Calculated properties

AlGaPd in I4mm, (1 0 0)-oriented surface, 6.7 Å thin film
functional: r2SCAN+D3(BJ)-ATM
DOS near EF (about ±0.2 eV): 0.392 states/eV per atom

ScMg4Ca3 in P4/mmm, (1 1 0)-oriented surface, 10.7 Å thin film
functional: MS-B86bl
calculated band gap Eg: 0.0 eV

Nb2ScB4 in Immm
functional: PET-OMAD-S (machine-learned potential)
E_f: -0.9 eV/atom

RhMnHf2, slab cut parallel to the (110) plane, ~9 Å thick
functional: DFT (LDA)
magnetic moment: 0.3 Bohr magnetons per atom